Calculated properties

F-43m ScPtSb(110) on P21/c As2Se3(010) by r2SCAN+rVV10 → work of separation 0.969 J/m², shortest distance across 2.57 Å, interface dipole -0.420 eV
film of orthorhombic GeSe(100) on rhombohedral RbHoS2(11-20) by r2SCAN+rVV10 → work of separation 0.492 J/m², shortest distance across 2.39 Å, interface dipole 1.18 eV
film of hexagonal Re(10-11) on cubic GaP(110) by r2SCAN+rVV10 (remark: this method failed a lab check: work of separation) → work of separation 3.56 J/m²
film of triclinic HfZrO4(001) [baddeleyite (001)] on cubic ZnS(100) by r2SCAN+rVV10 → work of separation 1.51 J/m², shortest distance across 1.99 Å, interface dipole -0.269 eV